DFT results

We ran SevenNet-l3i5 (machine-learned potential) on hexagonal intermetallic Sr2Cu5Cd5 [P-6m2] and found that its bulk modulus is 54 GPa.
When tetragonal Na6O2BrI [P4/mmm] is calculated with SevenNet-0 (machine-learned potential), the bulk modulus is 36 GPa.
Experiment gives unstrained MnCl2 (R-3m) a bulk modulus of 17.8 GPa. We ran SevenNet-0+D3(BJ) (machine-learned potential) on MnCl2 [P42/nmc] (on the lattice of ZnCl2) and found that its bulk modulus is 27 GPa.
When tetragonal Hg6S5Se [P-4m2] (at the lattice parameters of Cd6S5Se) is calculated with Stillinger-Weber (force field), the bulk modulus is 68 GPa.
We ran SevenNet-l3i5 (machine-learned potential) on hexagonal tin germanide SnGe [P6_3mc] and found that its bulk modulus is 56 GPa.
We ran PBE+D3(BJ) on trigonal GeSSe [P-3m1] and found that its bulk modulus is 39 GPa.
When hexagonal gold copper gallium oxide AuCuGa2O4 [P-6m2] is calculated with MACE-MPA-0 (machine-learned potential), the bulk modulus is 127 GPa.
When CsCl-type RuSi is calculated with PBEsol, the bulk modulus is 279 GPa.